r2SCAN+rVV10//rev-vdW-DF2 run on the reaction CO2* → CO* + O* on Ru(10-15) (remark: not checked against measurements) finished: reaction energy with each species adsorbed separately = -1.00 eV
rev-vdW-DF2 run on surface reaction CCHCHCCCHO* + O* ⟶ CCHCHCCCO* + OH* on the Mo(111) slab (remark: not checked against measurements) finished: reaction energy with each species adsorbed separately = 0.35 eV
optB88-vdW//rev-vdW-DF2 run on the reaction W(OH)F4* + H* → WF4* + H2O* on W(110) (remark: this method puts whole depositions too far uphill) finished: reaction energy with each species adsorbed separately = 0.82 eV
rev-vdW-DF2 run on the reaction CH3CHC* → CH2CHC* + H* on Ni-terminated δ-Ni2Si(100) (axes b < a < c) (remark: not checked against measurements) finished: reaction energy with each species adsorbed separately = 0.27 eV